r2SCAN meta-GGA gives a (100) slab of krauskopfite (BaSi2O4(OH)2·2H2O) (top layer H, then half a plane of O2H2 and OH) a H surface-atom displacement along the outward normal, referenced to the slab center of -0.74 Å.
r2SCAN meta-GGA gives the ullmannite-type BiIrSe (100) surface (top layer BiSe, then Ir) a Se surface-atom displacement along the outward normal, referenced to the slab center of -0.10 Å and a Bi surface-atom displacement along the outward normal, referenced to the slab center of 0.04 Å.
r2SCAN meta-GGA gives the UPdSn (11-20) surface (space group P63/mmc) (top layer UPdSn, then UPdSn) a U surface-atom displacement along the outward normal, referenced to the slab center of -0.07 Å, a Pd surface-atom displacement along the outward normal, referenced to the slab center of -0.19 Å and a Sn surface-atom displacement along the outward normal, referenced to the slab center of 0.15 Å.
r2SCAN meta-GGA predicts that the hcp yttrium (0001) surface (top layer Y, then Y) has an Y surface-atom displacement along the outward normal, referenced to the slab center of -0.06 Å.
r²SCAN+rVV10 predicts that the (001) surface of PrTeCl (space group P4/nmm) (ending in Te over Pr) has a Te surface-atom displacement along the outward normal, referenced to the slab center of 0.10 Å.
r2SCAN meta-GGA gives the (100) surface of Sr5Co2N4 (space group P4/ncc) (ending in half a plane of Sr over SrN) a Sr surface-atom displacement along the outward normal, referenced to the slab center of -0.29 Å.
r²SCAN+rVV10 gives the Cu2MgGeTe4 (001) surface (space group I-42m) (top layer half a plane of Cu, then 2 Te) a Cu surface-atom displacement along the outward normal, referenced to the slab center of -1.25 Å.
r²SCAN+rVV10 gives the La6P3SeS2 (11-2) surface (space group C2/m) (top layer La6P3SeS2, then La6P3SeS2) a La surface-atom displacement along the outward normal, referenced to the slab center of -0.13 Å, a P surface-atom displacement along the outward normal, referenced to the slab center of 0.01 Å, a S surface-atom displacement along the outward normal, referenced to the slab center of 0.00 Å and a Se surface-atom displacement along the outward normal, referenced to the slab center of 0.17 Å.
r2SCAN meta-GGA predicts that the Ca2AlTaO6 (010) surface (space group P21/c) (top layer 2 O, then Ca) has an O surface-atom displacement along the outward normal, referenced to the slab center of -0.20 Å.
r2SCAN meta-GGA gives the thallium metal (10-10) surface (space group P63/mmc) (top layer Tl, then Tl) a Tl surface-atom displacement along the outward normal, referenced to the slab center of -0.20 Å.
r²SCAN+rVV10 gives the (001) surface of Y6Ge2Te3S (space group C2/m) (ending in half a plane of S over Y) a S surface-atom displacement along the outward normal, referenced to the slab center of -0.19 Å.
r2SCAN meta-GGA predicts that the TiTaN (010) surface (space group Pnma) (top layer TiTaN, then TiTaN) has a Ti surface-atom displacement along the outward normal, referenced to the slab center of -0.15 Å, a Ta surface-atom displacement along the outward normal, referenced to the slab center of -0.01 Å and a N surface-atom displacement along the outward normal, referenced to the slab center of 0.10 Å.
r²SCAN+rVV10 predicts that the rhombohedral elemental antimony (0001) surface (top layer Sb, then Sb) has a Sb surface-atom displacement along the outward normal, referenced to the slab center of 0.06 Å.
r2SCAN meta-GGA gives the Rh3Te4 (20-1) surface (space group C2/m) (top layer Te, then Rh, Te and Rh) a Te surface-atom displacement along the outward normal, referenced to the slab center of -0.02 Å.
r²SCAN+rVV10 predicts that the RbGdTe4 (101) surface (space group P4/nbm) (top layer Te, then Te) has a Te surface-atom displacement along the outward normal, referenced to the slab center of -0.08 Å.
r2SCAN meta-GGA gives the URhGa5 (001) surface (space group P4/mmm) (top layer half a plane of Rh, then 2 Ga) a Rh surface-atom displacement along the outward normal, referenced to the slab center of -0.74 Å.
r2SCAN meta-GGA predicts that the Sr3ZnRhO6 (11-20) surface (space group R-3c) (top layer 2 Sr, then 2 O) has a Sr surface-atom displacement along the outward normal, referenced to the slab center of -0.21 Å.
r2SCAN meta-GGA gives the Pd3Se (110) surface (space group Cmcm) (top layer Pd, then Se) a Pd surface-atom displacement along the outward normal, referenced to the slab center of -0.26 Å.
r2SCAN meta-GGA gives the rock-salt magnesium selenide (100) surface (top layer MgSe, then MgSe) a Mg surface-atom displacement along the outward normal, referenced to the slab center of -0.16 Å and a Se surface-atom displacement along the outward normal, referenced to the slab center of 0.09 Å.
r²SCAN+rVV10 predicts that the SbTe2Se6 (40-1) surface (space group C2/m) (top layer Se, then Te, Se, Se and Sb) has a Se surface-atom displacement along the outward normal, referenced to the slab center of -0.12 Å.
r2SCAN meta-GGA predicts that the Zr4Fe4Si7 (210) surface (space group I4/mmm) (top layer ZrSi2, then Si) has a Zr surface-atom displacement along the outward normal, referenced to the slab center of -0.21 Å.
r²SCAN+rVV10 predicts that the caesium tetrachlorogallate (001) surface (space group Pnma) (top layer Cl, then Cl and CsCl2) has a Cl surface-atom displacement along the outward normal, referenced to the slab center of 0.08 Å.
r2SCAN meta-GGA predicts that the tetragonal calcium titanium oxide (101) surface (top layer half a plane of CaO, then O) has a Ca surface-atom displacement along the outward normal, referenced to the slab center of -0.09 Å and an O surface-atom displacement along the outward normal, referenced to the slab center of -0.28 Å.
r²SCAN+rVV10 predicts that the silver aluminium telluride (110) surface (space group I-42d) (top layer Te, then AgAl) has a Te surface-atom displacement along the outward normal, referenced to the slab center of 0.48 Å.
r2SCAN meta-GGA predicts that the (110) surface of Cs2LiCo(CN)6 (space group Fm-3m) (ending in 2 N over 2 C) has a N surface-atom displacement along the outward normal, referenced to the slab center of -0.07 Å.
r2SCAN meta-GGA predicts that the CaLaCuSe2S (010) surface (space group Cmcm) (top layer Ca, then 2 Se) has a Ca surface-atom displacement along the outward normal, referenced to the slab center of -0.75 Å.
r2SCAN meta-GGA predicts that the tetragonal tungstic oxide (111) surface (space group P4/nmm) (top layer half a plane of O, then W) has an O surface-atom displacement along the outward normal, referenced to the slab center of 0.63 Å.
r2SCAN meta-GGA gives the BaB2S4 (010) surface (space group Cc) (top layer S, then Ba) a S surface-atom displacement along the outward normal, referenced to the slab center of -0.11 Å.
r2SCAN meta-GGA predicts that the (11-20) surface of millerite (NiS) (space group R3m) (ending in S over Ni) has a S surface-atom displacement along the outward normal, referenced to the slab center of 0.13 Å.
r2SCAN meta-GGA gives the TmPdGa2 (010) surface (space group Cmcm) (top layer Pd, then 2 Ga) a Pd surface-atom displacement along the outward normal, referenced to the slab center of -0.27 Å.
r2SCAN meta-GGA gives the LaAu (210) surface (space group Pnma) (top layer Au, then La) an Au surface-atom displacement along the outward normal, referenced to the slab center of -0.24 Å.
r2SCAN meta-GGA gives the ZnPtSbO6 (10-12) surface (space group P-31c) (top layer 2 O, then 2 O and PtSb) an O surface-atom displacement along the outward normal, referenced to the slab center of 0.02 Å.